Si(100)-(2×1), with one Br on each dimer atom, one impact of a neutral 50 eV Ar atom, incident at 55° from the normal, on a line that passes 1.80 Å from Br 2.1 Å above the top and 1.84 Å from Br 2.1 Å above the top, slab at 0 K, depths below the host's highest atom, negative above it by r²SCAN molecular dynamics (remark: one trajectory, not a mean) -> kinetic energy of the slab (at 304.5 fs) 13.55 eV, kinetic energy of the slab (at 345.1 fs) 13.00 eV, kinetic energy of the slab (at 680.4 fs) 6.95 eV
clean TiN(100) surface, one impact of a neutral 50 eV Ar atom, incident at 55° from the normal, on a line that passes 1.89 Å from N at the top and 1.72 Å from Ti 0.2 Å below the top, slab at 0 K, depths below the host's highest atom, negative above it by r²SCAN molecular dynamics (remark: one trajectory, not a mean) -> kinetic energy of the slab (at 146.4 fs) 11.67 eV, kinetic energy of the slab (at 228.9 fs) 7.24 eV